## modified spinel zinc silicate, -3.6% (100) biaxial strain
PET-MAD-S 1.6 (machine-learned potential) results
energy relative to the unstrained cell: 26.06 meV/atom
mean in-plane stress, positive in tension: -12.29 GPa

## L12-ordered Fe3Pt, +4.5% uniaxial deformation along [110], cell otherwise fixed
MACE-MPA-0 (machine-learned potential) results
energy relative to the unstrained cell: 19.98 meV/atom
uniaxial stress, positive in tension: 10.46 GPa

## CH3F2NOS (P-1), +2% (100) biaxial strain
r²SCAN+D4 results
energy relative to the unstrained cell: 0.438 meV/atom
mean in-plane stress, positive in tension: 0.300 GPa

## Rb2AgBiBr6 (Fm-3m), +1% uniaxial strain along [111]
PET-OMat-S (machine-learned potential) results
energy relative to the unstrained cell: 0.167 meV/atom
uniaxial stress, positive in tension: 0.152 GPa